Computed values

With r²SCAN, we obtain for Lu substituting for W in WAl5 [P6322] (1 in 8) a cell parameter a of 4.899 Å, a cell length c of 8.906 Å, a ⟨d⟩ from the doped site to its 12 NNs of 2.861 Å and a volume change per atom of 2.072 %.
With r²SCAN, we obtain for Ti-site Sb in tetragonal lead(II) titanate [P4mm] (1 in 8) a cell parameter a of 3.916 Å, a cell length c of 4.189 Å, a ⟨d⟩ from the doped site to its 5 NNs of 1.966 Å and a volume change per atom of -2.995 %.